crystal & space group & case & method & result \\
\hline
magnesium cyanamide & R-3m & -1% uniaxial strain along [0001] & CHGNet 0.3.0 (machine-learned potential) & strain energy 0.706 meV/atom; axial stress under uniaxial loading (tensile positive) -1.710 GPa \\
orthorhombic copper germanium selenide & - & +1% biaxial strain in the (010) plane, other dimensions held & HSE12s & strain energy 1.917 meV/atom; direction-averaged in-plane stress σip (positive for tension) 1.372 GPa \\
In3GaSe4 & R3m & +1.6% uniaxial strain along [11-20], other dimensions held & MACE-MPA-0+D3(BJ) (machine-learned potential) & strain energy 1.570 meV/atom; axial stress under uniaxial loading (tensile positive) 1.067 GPa \\
strontium pyrophosphate & C2/m & +2.25% shear strain between [001] and [010] & MACE-MPA-0 (machine-learned potential) & strain energy 0.810 meV/atom; τ_shear 0.758 GPa \\
NaYRuH6 & F-43m & -0.8% biaxial strain in the (111) plane & vdW-DF-cx & strain energy 0.572 meV/atom; direction-averaged in-plane stress σip (positive for tension) -1.230 GPa \\
ZrSe2I2 & C2/m & +2% biaxial strain in the (001) plane & MACE-MPA-0+D3(BJ) (machine-learned potential) & strain energy 5.442 meV/atom; direction-averaged in-plane stress σip (positive for tension) 1.353 GPa \\
RbAsS2 & Cc & +2% biaxial strain in the (010) plane & LDA & strain energy 3.479 meV/atom; direction-averaged in-plane stress σip (positive for tension) 0.905 GPa \\
Bi3SbS4Br4 & P1 & +2.4% biaxial strain in the (100) plane & LDA & strain energy 5.322 meV/atom; direction-averaged in-plane stress σip (positive for tension) 1.304 GPa \\
Ta2O5 & Cmmm & +1.8% shear strain between [100] and [010] & PBEsol & strain energy 0.155 meV/atom; τ_shear 0.208 GPa \\
MnP-type platinum monogermanide & Pnma & -1.5% biaxial strain in the (001) plane & PET-OMat-S (machine-learned potential) & strain energy 4.695 meV/atom; direction-averaged in-plane stress σip (positive for tension) -3.025 GPa \\
rock-salt ZnO & Fm-3m & -1% uniaxial strain along [001] & r²SCAN & strain energy 0.445 meV/atom; axial stress under uniaxial loading (tensile positive) -1.481 GPa \\
MgLa2Y & P4mm & +0.8% biaxial strain in the (001) plane & MACE-MPA-0 (machine-learned potential) & strain energy 0.329 meV/atom; direction-averaged in-plane stress σip (positive for tension) 0.209 GPa \\